Computed values

## hexagonal BN, pair made of beryllium replacing boron and carbon replacing nitrogen (Be_B–C_N), at the measured lattice, charge 0, spin 1, about C2v symmetry, nucleus: B with 2 N at 1.42 to 1.44 Å and 1 C at 1.50 Å, 1.5 Å from the atom with the most spin, mean of 2 alike
HSE06 results
remark: the ground state is unsure; in a test radical the isotropic part was over 25% off the all-electron value
¹¹B isotropic HFCC: -9.68 MHz
axial part b of the boron-11 hyperfine tensor (where A∥ = a + 2b): 3.49 MHz